Simulation summary

Q: What does DFT (r2SCAN) give for an O atom (bonded to 2 Ga and 1 Zn; 2.99 Å from the defect) at an O vacancy (charge 0; the missing O was bonded to 1 Ga and 2 Zn; nearest metals Zn at 1.5 Å, Ga at 1.7 Å, Zn at 1.9 Å, Zn at 3.2 Å and Zn at 3.5 Å) in a-InGaZnO<sub>4</sub> cooled at a rate of 3 × 10¹² K/s (remark: not checked against measurements; a learned potential made the glass; with the core hole its sign may differ)?
A: The initial-state O 1s binding-energy shift (relative to its element's mean in the defect-free film) is -0.10 eV and the initial-state O 1s binding-energy shift (relative to the same atom without the defect) is -0.19 eV.